Simulation summary

forsterite (Mg2SiO4) in Pnma, on the r2SCAN structure; evGW0; computed band gap: 8.74 eV; vs lab value: band gap 8.7 eV (forsterite, 300 K, normal-incidence specular reflectance)
Nb2CAs MAX phase in P63/mmc; OFR2; lattice constant a: 3.334 Å; lattice constant c: 11.850 Å; vs lab value: a = 3.31, c = 11.9 Å (MAX phase)
BaZnF4 in Cmc21; rVV10; computed least direct gap: 4.42 eV
hexagonal La2O2S in P-3m1; HSEsol; lattice constant a: 4.014 Å; lattice constant c: 6.885 Å; vs lab value: a = 4.051, c = 6.943 Å (hexagonal)